Simulation summary

1. ordered Ge0.5Si0.5O2 (#47), B-for-Ge substitution (site 2 of 2), 1 in 6: PBEsol (remark: doubtful) net spin moment of the cell 0.210 μB, largest spin moment on one atom 0.032 μB
2. La-Au-Al compound LaAuAl3 (#107), Pt-for-Au substitution, 1 in 5: r2SCAN lattice constant a 4.363 Å, lattice constant c 10.88 Å, mean distance from the doped site to its 5 nearest neighbours 2.479 Å, change in volume per atom -0.395 %
3. Sb2Te3(0 1 0) (#71), 9.4 Å film: PBEsol (remark: doubtful) density of states within about 0.2 eV of the Fermi level 0.424 states/eV per atom
4. ZrCuSiAs (P4/nmm), neutral Cu-on-As antisite, 32-atom cell: PBEsol mean outward shift of the defect site's first shell of neighbours -0.011 Å, largest shift of a host atom 0.045 Å
5. Al2CO(11-20) (#187), 6.9 Å film: LDA computed smallest direct gap 2.545 eV
6. SrKCO3F(11-20) (#187), 13.1 Å film: PBE (remark: doubtful: it includes the strain energy of another functional's geometry) surface energy 0.43 J/m2
7. Fe-Ru compound Fe7Ru (#187), neutral missing Fe atom (site 3 of 3), 24-atom cell, Ru-rich: MACE-MPA-0 (machine-learned potential) defect formation energy 1.57 eV
8. vanadium molybdenum nitride (VMoN2) (#194), neutral missing Mo atom, 32-atom cell, from the pure elements: PBE (remark: doubtful: it includes the strain energy of another functional's geometry) defect formation energy 1.71 eV
9. K4Ag2SbBi (#38): r2SCAN+rVV10 hole mass (harmonic mean over directions) 1.341 m_e
10. Bi2Te3-type In2Te3 (#166), two-dimensional structure, 1 layer: LDA cleavage energy 0.41 J/m2
11. ZnSiN2 (#160): PET-OMAD-S (machine-learned potential) shear modulus (Hill average) 91.38 GPa, Young's modulus (Hill average) 234.8 GPa, elastic constant C11 326.0 GPa, elastic constant C12 114.3 GPa, elastic constant C13 97.73 GPa, elastic constant C33 363.1 GPa
12. NbSTe (R3m): PBE+D3(BJ) energy of formation -0.80 eV/atom
13. ordered Ga0.4Al0.6As(11-20) (#160), 4.1 Å film: PBE electron affinity 3.67 eV
14. ordered Si1.5Ge1.5N4 (#6): PET-OMat-S (machine-learned potential) volume 11.6 Å³/atom
15. ordered YSc0.5In0.5N2(0 1 0) (#12), 8.4 Å film: PBEsol computed smallest direct gap 0.452 eV
16. ordered Sc0.25In0.25Al0.25Ga0.25N (#6): revPBE computed band gap 1.96 eV